Al3Sc [Pm-3m, cubic], Ti randomly substituted for Sc, defect-to-lattice-site ratio 12.0:100, corresponding to 48% of the scandium positions; DFT-PBEsol; typical distance from Ti to the nearest Ti: 4.00 Å; typical distance from Ti to the nearest Sc: 3.99 Å; typical distance from Ti to the nearest Al: 2.79 Å; typical distance from Sc to the nearest Sc: 3.98 Å; typical distance from Sc to the nearest Al: 2.83 Å; typical distance from Al to the nearest Al: 2.80 Å